Computed values

Formula	Symmetry	Case	Functional	Elastic Debye temperature [K]	lab value
AlBaLaO4	I4mm	-	PBEsol	463.8	-
PbSrTi2O6	Pmm2	-	PBE	357.9	-
CN3V4	Cmmm	-	PBE	833.5	-
NaBr	P63/mmc	started as P-62m	AM05	185.8	NaBr (rocksalt, Fm-3m): Debye temperature 225 K (calorimetric, low-temperature limit)
InAlP2	P3m1	-	PBEsol+D3(BJ)	367.7	-
ORuS	Pmn2_1	-	PBEsol	581.7	-
inverse spinel MgGa2O4	Imma	-	r2SCAN	667.9	-
AgCl6Cu5	P3m1	-	LDA	188.2	-